Computed values

formula, symmetry, case, functional, remark, result
Ca2NiAgC, P4/mmm, -, r2SCAN+SOC, -, density of states within about 0.4 eV of the Fermi level 0.357 states/eV per atom
NaLi2InF6, R3, "Zn substitutional on Li (site 1 of 2), 1 out of 8", r2SCAN+rVV10, -, substitution energy 4.02 eV
Nb8Sn, I4/mmm, "(110) facet, t_film = 13.9 Å", HSE12, -, calculated band gap 0.00 eV
Ti5Ge2Sb, I4/mcm, "neutral interstitial Ti, 32 atoms per supercell", r2SCAN, -, largest shift of a host atom 0.735 Å
BaAg2SnS2Se2, C2, "(100) surface, 8.2 Å film", PBEsol, -, calculated band gap 1.11 eV
Co4LiZnGe2, P4/mmm, -, HSE06, doubtful: it includes the strain energy of another functional's geometry, energy of mixing from Co2ZnGe and Co2LiGe in the P4/mmm structure -56.53 meV/atom
Sc2CdS4, Fd-3m, -, PBEsol, -, energy of formation -1.61 eV per atom
Nb2VMo, F-43m, "(110) facet, t_film = 6.7 Å", WC, -, work function 4.26 eV
YInSe2S, Cm, -, B1WC, doubtful: it includes the strain energy of another functional's geometry, energy of mixing from YInSe3 and YInS3 in the P3m1 structure 17.46 meV/atom
MgPtO3, R3c, -, r2SCAN, -, energy of formation -1.61 eV per atom
SnGe11, Pm, "Al substitutional on Ge (site 1 of 11), 1 out of 44", PBEsol, -, substitution energy 0.18 eV
Sr2IrZn, R3m, "(11-20) facet, t_film = 15.1 Å", PBEsol, -, density of states within about 0.2 eV of the Fermi level 0.690 states/eV per atom
silicon arsenide, -, "neutral vacant Si site (site 3 of 3) in a sheet, 36 atoms per supercell", r2SCAN, -, electron affinity 4.72 eV
Ti8Ta6Al, R-3, "(0001) facet, t_film = 11.2 Å", HSE06, -, work function 3.41 eV
TiTa2NbC4, R3m, "neutral Ti on the Ta site (site 2 of 2), 32 atoms per supercell", optB88-vdW, -, density of states within about 0.4 eV of the Fermi level 0.335 states/eV per atom
Cu2BiO4, C2/c, "Sb substitutional on Bi, 1 out of 4", PBEsol+DMFT, -, largest lasting moment of a d shell in the paramagnet 0.750 μB; largest instantaneous moment of a d shell 0.921 μB
Hf6CuZn5, Immm, -, PBEsol, -, energy of formation -0.19 eV per atom
CsClF6, R-3m, "(11-20) surface, 5.7 Å film", SG4, doubtful: it includes the strain energy of another functional's geometry, surface energy 0.04 J/m²
CsLiMgS2, I-4m2, "neutral Li vacancy, 25-atom cell, from the pure elements", HSE06, doubtful: it includes the strain energy of another functional's geometry, defect formation energy 4.05 eV
MnO, R-3m, "neutral Mn vacancy, under -3.6% of biaxial strain in the (0001) plane, 28-atom cell", AM05+U, -, net spin moment of the cell 3 μB; largest spin moment on one atom 4.591 μB
GST124, R3m, "two-dimensional (2D) nanosheet, 2 layers thick", r2SCAN+rVV10, -, cleavage energy 0.35 J/m²
CaLaAl2Si2, P-3m1, "Zr substitutional on Ca, 1 out of 4", r2SCAN, -, substitution energy 0.16 eV
AgZn4, Immm, "(110) surface, 9.2 Å film", PBEsol, -, work function 4.54 eV
Ga4P3Sb, I-42m, "neutral P vacancy (site 1 of 2), 32-atom cell", r2SCAN, doubtful, net spin moment of the cell 0.333 μB; largest spin moment on one atom 0.044 μB
Cs3LaI6, P42/m, "Rb substitutional on Cs (next to 2 Cs and 8 I), 1 out of 12", HSE06, -, lattice constant a 10.77 Å; lattice constant c 8.912 Å; mean distance from the doped site to its 10 nearest neighbours 4.028 Å; change in volume per atom -0.441 %
TaIrAl, P-62m, "(10-10) surface, 6.4 Å film", HSE06, -, calculated band gap 0.00 eV
Mg5Bi, R32, "(10-10) facet, t_film = 6.4 Å", r2SCAN, doubtful, density of states within about 0.2 eV of the Fermi level 0.356 states/eV per atom
Mg3MnN3, Cmcm, -, MVS, -, calculated widest gap near the Fermi level 0.428 eV; calculated gap between filled and empty levels 0.428 eV
ordered YSc1.5In0.5N3, Pmm2, "neutral Sc on the Y site (site 2 of 2), 24 atoms per supercell", PBEsol, -, calculated widest gap near the Fermi level 0.390 eV; calculated gap between filled and empty levels 0.390 eV
Ba3FeSb2O6, P-3m1, "(10-10) facet, t_film = 5.0 Å", PBEsol, not the ground state, net moment 0.30 μB per atom
AgZnInTe3, Cm, "(010) facet, t_film = 4.5 Å", vdW-DF3-opt1, -, ionization potential 5.33 eV
orthorhombic tungsten trioxide, Pbcn, "Te substitutional on W, 1 out of 8", HSE06, "doubtful: the cells may differ in a second way, such as a distortion that only some of them made, so their differences needn't come from the stated change", lattice constant a 7.558 Å; lattice constant b 7.537 Å; lattice constant c 7.514 Å; change in volume per atom -2.953 %